At the HSEsol level, the (11-20) surface of SnSi3 (R3m) (8.1 Å film, hydrogen-capped) shows an ionization potential of 5.08 eV. According to HSE06@PBE, the (111) surface of Tl2SnCl6 (#225) (film 5.9 angstroms in thickness) has an ionization potential of 8.22 eV.